Calculated properties

| Formula | Symmetry | System | Theory | Remark | Defect formation energy at mid-gap [eV] |
|---|---|---|---|---|---|
| Ta3O6N | No. 8 | Vac_{O} center, Wyckoff site 2a, (x, y, z) = (0.97, 0, 0.57), atomic chemical potentials minimizing the defect formation energy | r2SCAN with HSE06 band edges | further charges may be stable; By its imaginary polar vibration the perfect crystal would distort at 0 K, and these numbers are for the undistorted form | -0.86 |